Simulation summary

1. Sc2TaBC (space group C2): PET-OMat-S (machine-learned potential) polycrystalline transverse sound velocity 3.539 km s⁻¹, Debye temperature from elastic wave velocities 467.5 K
2. Sn2InCu(110) (space group #123), 4.5 Å thick film: HSEsol (remark: doubtful: it includes the strain energy of another functional's geometry) γ_surf 0.57 J/m^2
3. Y6C3Br4Cl2 (space group P-1): rev-vdW-DF2 E_f -1.61 eV/atom
4. Au5Ta(10-10) (space group #189), 17.1 Å thick film: HSE12s (remark: doubtful: it includes the strain energy of another functional's geometry) γ_surf 1.38 J/m^2
5. Ag2Au2La(100) (space group #139), 10.0 Å thick film: optB88-vdW mean density of states in a window of roughly ±0.2 eV centred on EF 0.502 states/eV per atom
6. GeSb2Te4 (space group #160), 2D slab, layer count 2: DFT-HSE06 (remark: doubtful) ionization potential 5.38 eV
7. PtCaGeSi2 (space group #107): MGGAC mean density of states in a window of roughly ±0.2 eV centred on EF 0.258 states/eV per atom
8. AlNbO4 (space group C2/c): DFT-PBEsol (remark: doubtful) average electron effective mass 3.80 mₑ
9. Pb2UTeO8 (space group #14), neutral vacancy on the O sublattice (site 4 of 4), 24-atom host supercell: DFT-HSE06 average outward displacement of the defect's nearest neighbors -0.079 Å, max. displacement of host atoms 0.448 Å
10. RuYP (space group #189), neutral vacancy on the P sublattice (next to 3 Ru and 6 Y), 27-atom host supercell: vdW-DF3-opt1 mean density of states in a window of roughly ±0.4 eV centred on EF 0.494 states/eV per atom
11. Pt4Si(100) (space group #129), 3.9 Å thick film: HSEsol calculated band gap 0.00 eV
12. WHfAs2 (space group #26): MGGAC mean density of states in a window of roughly ±0.4 eV centred on EF 0.342 states/eV per atom
13. BaAuIn2Ge (space group I4mm), neutral Au vacancy, 25-atom cell, from the pure elements: BEEF-vdW (remark: doubtful: it includes the strain energy of another functional's geometry) formation enthalpy 1.04 eV
14. Mo2WV2 (space group #166): DFT-PBEsol mean density of states in a window of roughly ±0.2 eV centred on EF 0.579 states/eV per atom
15. ScSrAs (space group #139): BEEF-vdW mean density of states in a window of roughly ±0.2 eV centred on EF 1.182 states/eV per atom
16. Ag3ScAs2O7N (space group #8), dopants on nearby sites: DFT-PBEsol total spin moment ms of the cell 2 Bohr magnetons, largest atomic spin magnetic moment 0.590 Bohr magnetons
17. Mo5Nb7 (space group #65), neutral vacancy on the Mo sublattice (next to 8 Nb), 24-atom host supercell: DFT-PBEsol mean density of states in a window of roughly ±0.4 eV centred on EF 0.861 states/eV per atom
18. Cu2Co(11-20) (space group #187), 7.4 Å thick film: DFT-r2SCAN magnetic moment 0.61 Bohr magnetons per atom
19. Cd2Zn5S5Se2 (space group R3m), Sb substituting for Se (next to 1 Cd and 3 Zn), 25% Sb: DFT-r2SCAN unit-cell parameter a 3.951 Å, unit cell dimension c 69.40 Å, ⟨d⟩ from the doped site to its 4 NNs 2.680 Å, relative change in mean atomic volume 1.308 %
20. TiGe2O6 (space group #21): revTPSS (remark: doubtful) direction-averaged hole mass mh (harmonic mean) 3.391 mₑ
21. Ag2BaBSe4 (space group #121), substitutional C on the B site, 1 out of 4: r2SCAN+SOC mean density of states in a window of roughly ±0.4 eV centred on EF 0.310 states/eV per atom
22. Hf2Mn3Ge (space group P63/mmc), (10-10) surface, 4.3 Å film: DFT-PBEsol mean density of states in a window of roughly ±0.2 eV centred on EF 1.103 states/eV per atom, spin polarisation in the vicinity of the Fermi level -23.60 %, largest atomic spin magnetic moment 3.262 Bohr magnetons
23. ordered Cd0.2Hg0.8Se0.2S0.8 (space group #1): BEEF-vdW CdHg4Se5–CdHg4S5 mixing energy (I-4 endmembers as reference) 2.901 meV/atom
24. Co4Ni (space group I4/m): PET-OMat-S (machine-learned potential) bulk elastic modulus 169 GPa
25. CrLiK2F6 (space group #225), substitutional Pt on the Cr site, 1 out of 4: DFT-r2SCAN (remark: doubtful: two programs disagree under PBEsol) substitutional energy 7.52 eV
26. Sn2PbS2Se (space group #36): PET-MAD-S 1.6 (machine-learned potential) E_f -0.53 eV/atom
27. Mn4CaGe6(001) (space group #121), 8.7 Å thick film: DFT-r2SCAN mean density of states in a window of roughly ±0.2 eV centred on EF 0.502 states/eV per atom, spin polarisation in the vicinity of the Fermi level -23.71 %, largest atomic spin magnetic moment 3.577 Bohr magnetons
28. BiBaK(10-10) (space group #194), 10.5 Å thick film: DFT-r2SCAN work function Φ 3.30 eV
29. InAgSe2 (space group #166), substitutional Pb on the Ag site, with 25% lead: DFT-HSE06 calculated HOMO-LUMO gap 0.000 eV
30. GeSi5 (space group #9), neutral vacancy on the Si sublattice (site 2 of 5), 72-atom host supercell: DFT-r2SCAN (remark: doubtful: the moment doesn't fit the electron count, so bands are partly filled on this k-mesh) total spin moment ms of the cell 1 Bohr magnetons, largest atomic spin magnetic moment 0.175 Bohr magnetons
31. KTaO3 (space group C2/m), neutral K vacancy, 30-atom cell, from the pure elements: DFT-r2SCAN formation enthalpy 4.51 eV
32. Hf3MnN (space group Cmcm), neutral Hf vacancy (site 1 of 2), 30-atom cell: optPBE-vdW mean density of states in a window of roughly ±0.4 eV centred on EF 0.893 states/eV per atom, spin polarisation in the vicinity of the Fermi level -12.56 %, total spin moment ms of the cell 5.314 Bohr magnetons, largest atomic spin magnetic moment 1.786 Bohr magnetons